* Zr-Ti-Al compound ZrTiAl<sub>2</sub> (space group #123): DFT-PBEsol density of states N(E) averaged over approximately E<sub>F</sub> ± 0.4 eV 0.806 states/eV per atom, largest normal-mode wavenumber at the simulation cell's Brillouin-zone center 314.4 cm⁻¹
* scandium manganese silver carbide (Sc<sub>2</sub>MnAgC) (space group #123), +0.5% uniaxial strain along [001]: DFT-HSE06 density of states N(E) averaged over approximately E<sub>F</sub> ± 0.4 eV 0.421 states/eV per atom, largest single-site spin moment (m<sub>max</sub>) 3.616 Bohr magnetons, E(ε) − E(0) 0.247 meV/atom, uniaxial stress (tension positive) 0.904 GPa
* Y<sub>4</sub>Te<sub>5</sub>Se<sub>3</sub> (space group #42): DFT-r2SCAN density of states N(E) averaged over approximately E<sub>F</sub> ± 0.4 eV 0.160 states/eV per atom, largest normal-mode wavenumber at the simulation cell's Brillouin-zone center 179.9 cm⁻¹
* TiAl2 (space group P63/mmc), on the lattice of ScAl2: BEEF-vdW (remark: doubtful: the average over energy may be far from the value at the Fermi level itself, and can even change the other way) density of states N(E) averaged over approximately E<sub>F</sub> ± 0.4 eV 0.603 states/eV per atom
* Ge<sub>5</sub>C (space group #4), +3% uniaxial strain along [010]: DFT-r2SCAN density of states N(E) averaged over approximately E<sub>F</sub> ± 0.4 eV 0.200 states/eV per atom, E(ε) − E(0) 0.580 meV/atom, uniaxial stress (tension positive) 0.339 GPa
* SnGe<sub>2</sub>Sb<sub>2</sub>Te<sub>6</sub> (space group #160): r2SCAN+rVV10 density of states N(E) averaged over approximately E<sub>F</sub> ± 0.4 eV 0.221 states/eV per atom
* Hf-Ta-Nb-Al compound HfTaNbAl<sub>9</sub> (space group #42): r2SCAN+SOC density of states N(E) averaged over approximately E<sub>F</sub> ± 0.4 eV 0.229 states/eV per atom
* barium calcium iron oxide (BaCa<sub>2</sub>FeO<sub>5</sub>) (space group #71): DFT-HSE06 density of states N(E) averaged over approximately E<sub>F</sub> ± 0.4 eV 0.146 states/eV per atom, spin polarization P close to the Fermi level 100 %, largest single-site spin moment (m<sub>max</sub>) 3.592 Bohr magnetons
* aluminum indium telluride (Al<sub>3</sub>InTe<sub>4</sub>) (space group #221): DFT-r2SCAN density of states N(E) averaged over approximately E<sub>F</sub> ± 0.4 eV 0.369 states/eV per atom, largest normal-mode wavenumber at the simulation cell's Brillouin-zone center 148.3 cm⁻¹, alloy formation enthalpy from the Fm-3m parent compounds InTe and AlTe 31.86 meV/atom
* Pt<sub>3</sub>ZrS<sub>5</sub>Te<sub>3</sub> (space group #156): DFT-r2SCAN density of states N(E) averaged over approximately E<sub>F</sub> ± 0.4 eV 0.244 states/eV per atom
* TiN (titanium(III) nitride) (space group #63), on the lattice of MoN: DFT-PBEsol density of states N(E) averaged over approximately E<sub>F</sub> ± 0.4 eV 0.612 states/eV per atom
* Hf5ScRu4Ga2 (space group I4/mmm): OFR2 density of states N(E) averaged over approximately E<sub>F</sub> ± 0.4 eV 0.487 states/eV per atom, alloy formation enthalpy from the P4/mmm parent compounds Sc<sub>3</sub>Ru<sub>2</sub>Ga and Hf<sub>3</sub>Ru<sub>2</sub>Ga -15.89 meV/atom
* Ta2Nb4MoW5 (space group Cm): HSEsol density of states N(E) averaged over approximately E<sub>F</sub> ± 0.4 eV 0.618 states/eV per atom, alloy formation enthalpy from the P2/m parent compounds TaNb<sub>2</sub>Mo<sub>3</sub> and TaNb<sub>2</sub>W<sub>3</sub> -0.511 meV/atom
* Y-Au-Zn compound Y<sub>3</sub>Au<sub>2</sub>Zn (space group #123): AM05 density of states N(E) averaged over approximately E<sub>F</sub> ± 0.4 eV 0.739 states/eV per atom
* La-Au-Zn-Sn compound LaAu<sub>2</sub>ZnSn (space group #22): DFT-PBEsol density of states N(E) averaged over approximately E<sub>F</sub> ± 0.4 eV 0.506 states/eV per atom, largest normal-mode wavenumber at the simulation cell's Brillouin-zone center 184.8 cm⁻¹
* Ta-Nb-Cr compound TaNb<sub>3</sub>Cr<sub>8</sub> (space group #115): DFT-r2SCAN density of states N(E) averaged over approximately E<sub>F</sub> ± 0.4 eV 1.008 states/eV per atom, largest normal-mode wavenumber at the simulation cell's Brillouin-zone center 410.7 cm⁻¹, alloy formation enthalpy from the Fd-3m parent compounds TaCr<sub>2</sub> and NbCr<sub>2</sub> -0.057 meV/atom